DFT results

Within TASK, a Ga vacancy near the interface of Al2O3 on GaN(0001) (3.4 Å inside GaN from its Ga-polar (0001) interface with Al2O3 (interface 1), bonded to 4 N) (remark: one site in one model; a metastable level in HSE06; the defect moves or rebonds away from this site; includes a wider rearrangement of the stack; not converged with the cell's size; the same calculation in HSE06 missed its lab check) is found to have a thermodynamic charge transition level ε(+2/+1) referenced to the GaN valence band maximum of 2.51 eV.